rev-vdW-DF2 gives Hf(NH3)I3 adsorbed on Hf/N-terminated HfN(100) (remark: the program warned about an electronic state) a d_min(Hf–N), adsorbate Hf to surface N of 2.18 Å, a shortest adsorbate-surface Hf-Hf bond length of 3.06 Å, a d_min(I–Hf), adsorbate I to surface Hf of 2.96 Å, a longest intra-adsorbate Hf-I bond length of 2.98 Å, a Hf–N bond length in the adsorbate of 2.37 Å and a longest intra-adsorbate N-H bond length of 1.03 Å.